{"formula": "tetragonal Cu5Au4Ni", "sg": "P4/mmm", "case": "(110) face, 8.2 Å thick", "xc": "r²SCAN", "remark": "doubtful", "DOS within ~0.2 eV of EF [states/eV per atom]": 0.392}
{"formula": "Fe2CoPt3Ni2", "sg": "Pmmm", "case": "Mn substituting for Fe, 1 in 8", "xc": "PBEsol", "DOS within ~0.4 eV of EF [states/eV per atom]": 0.806, "spin polarization around the Fermi energy [%]": -26.96, "net spin magnetization integrated over the cell [μ_B]": 41.22, "largest atomic spin magnetic moment [μ_B]": 3.421}
{"formula": "hexagonal Ga3Y10As3", "sg": "P-62m", "case": "neutral gallium-on-yttrium antisite defect (8-fold site), 32-atom supercell", "xc": "r²SCAN", "DOS within ~0.4 eV of EF [states/eV per atom]": 0.587}
{"formula": "hexagonal PdSrP", "sg": "P-6m2", "case": "(11-20) face, 6.1 Å thick", "xc": "MS-PBEl", "computed bandgap [eV]": 0.00}
{"formula": "TiCo", "sg": "Pnma", "case": "neutral Co vacancy, 32-atom cell", "xc": "r²SCAN", "DOS within ~0.4 eV of EF [states/eV per atom]": 0.823}
{"formula": "ZrPdSb", "sg": "Pnma", "case": "(001) surface, 11.9 Å film", "xc": "HSE06", "computed bandgap [eV]": 0.00}
{"formula": "trigonal Na2KCsTe2", "sg": "P-3m1", "case": "(10-10) face, 18.5 Å thick", "xc": "PET-OMat-S (machine-learned potential)", "surface energy [J m⁻²]": 0.43}
{"formula": "monoclinic Al6Pd5", "sg": "C2/m", "case": "zinc substitutional on aluminum (12-fold site), 1-in-30 replacement", "xc": "HSE06", "substitution energy E_sub [eV]": 0.52}